First-principles data

At the r2SCAN level, copper in Fm3̄m, #225 (in compression along [110], other stresses relaxed) (remark: past the first instability in r2SCAN) shows a distance between the Cu-Cu neighbours that the load stretches most (at 8% compressive strain) of 2.549 Å, a distance between the Cu-Cu neighbours that the load stretches most (at 10% compressive strain) of 2.556 Å, a distance between the Cu-Cu neighbours that the load stretches most (at 12% compressive strain) of 2.561 Å, a distance between the Cu-Cu neighbours that the load stretches most (at 14% compressive strain) of 2.566 Å, a distance between the Cu-Cu neighbours that the load stretches most (at 16% compressive strain) of 2.570 Å and a distance between the Cu-Cu neighbours that the load stretches most (at 18% compressive strain) of 2.579 Å.